Calculated properties

When monoclinic VTiO<sub>4</sub> (P2<sub>1</sub>/c, no. 14) is calculated with PET-OMat-S (machine-learned potential), the volume is 10.5 Å³ per atom.
We ran DFT-r2SCAN on Ti2AlC MAX phase (P63/mmc) (at 12 GPa) (remark: without LO-TO splitting) and found that its highest optical phonon frequency at Γ is 694 cm-1.